DFT results

Within Boltzmann equation in PET-OMat, on a structure that the potential relaxed and DFT didn't, with Cu's mass set to 197, GdCuO2 (space group R-3m) (temperature: 300, mass of: Cu, mass: 197.0) (remark: without scattering by spins) is found to have a lattice thermal conductivity along b at 300 K by the Boltzmann equation in a learned potential, with one element's mass changed of 9.53 W/(m K) and a lattice thermal conductivity along c at 300 K by the Boltzmann equation in a learned potential, with one element's mass changed of 14.51 W/(m K). Mn2AlHfSiN5 (space group P2_1) (temperature: 300, grain: 20, mass of: Hf, mass: 40.0) was studied in Boltzmann equation in PET-OMat, on a structure that the potential relaxed and DFT didn't, with Hf's mass set to 40 (remark: without scattering by spins), where its lattice thermal conductivity along b at 300 K by the Boltzmann equation in a learned potential, with one element's mass changed equals 13.95 W/(m K), its lattice thermal conductivity along c at 300 K by the Boltzmann equation in a learned potential, with one element's mass changed equals 12.52 W/(m K) and its mean lattice thermal conductivity in grains of 20 nm at 300 K by the Boltzmann equation in a learned potential, with one element's mass changed equals 3.34 W/(m K).